DFT results

Calculations on the aqueous cleavage of the Ge-S bond of Ge(OH)3-SGeH3 (a cluster model of sulfur-passivated germanium) by H3PO4 (3 further explicit waters, etchant at 1 mol/L, a second alternative to the lowest path found, associative path) with ωB97M-V/SMD//B3LYP-D4 (remark: this method missed its lab check) yield a Gibbs energy barrier at 25 °C (largest rise from the reactants or any minimum reached first) of 100.8 kJ/mol.
With ωB97M-V/SMD//B3LYP-D4, we obtain for H2SO4-facilitated water attack on cluster-modeled SiO2 (Si(OSiH3)2(OH)-OSiH3) with Si-O bond rupture in an aqueous medium (3 further explicit waters, etchant at 1 mol/L, its parts already together, associative path) (remark: this method missed its lab check) an electronic energy of the product complex relative to the separated reactants of -28.9 kJ/mol.